r2SCAN meta-GGA run on CdCs3Cl5 (I4/mcm, no. 140), neutral native Cs interstitial, 36-atom cell finished: maximum host-atom displacement = 1.598 Å
DFT-LDA run on TlAgO2 (R-3m, no. 166), (11-20) face, 5.1 Å film finished: theoretical band gap E_g = 0.25 eV
vdW-DF2 run on VTiZr2C4 (R3m, no. 160) (remark: doubtful: it includes the strain energy of another functional's geometry) finished: ΔH_f = -0.72 eV atom⁻¹
SG4 run on GaY6As2, film with its surfaces parallel to the (10-10) planes, about 14 Å thick (on the ordered crystal's own axes), with Lu for the outermost Y finished: work function φ = 2.91 eV
r²SCAN+SOC run on Sn2AsTe (P-3m1), neutral Sn vacancy (next to 6 Te), 36-atom cell, from the pure elements (remark: doubtful: it includes the strain energy of another functional's geometry) finished: formation enthalpy = 0.20 eV
HSE12s run on CrInS3 (Cmc2_1, no. 36), nanosheet, 1 layer finished: E_vac − E_VBM = 6.97 eV
r2SCAN meta-GGA run on Zr3Se2 (I4/mmm, no. 139), (100) face, 7.3 Å film finished: average nearest-neighbor distance = 2.717 Å, z_max − z_min of the slab's atomic positions = 5.995 Å, min. internuclear distance = 2.647 Å
DFT (PBEsol) run on cristobalite-like GeSe2 (I-42d, no. 122), Ta dopant on a Ge site, 1 in 10 finished: a-axis lattice constant = 5.755 Å, lattice parameter c = 9.796 Å, average bond length at the dopant site (4 nearest neighbors) = 2.417 Å, ΔV/V (per-atom volumes) = 1.001 %
r2SCAN meta-GGA run on MgSnPAs (Cc), (010) surface, 8.5 Å film finished: E_vac − E_VBM = 5.56 eV
r²SCAN-L run on Ti10Si7 (P-31m), neutral O interstitial, 34-atom cell finished: DOS within ~0.4 eV of E_F = 0.624 states/eV per atom
optPBE-vdW run on Cu3Pt6W2Mo (Cmmm, no. 65) finished: mean atomic volume = 14.9 Å3/atom
DFT (PBEsol) run on Ta5Te2, Nb dopant on a Ta site (next to 13 Ta and 1 Te) in a sheet, 1 in 20 finished: ΔE_sub = -0.02 eV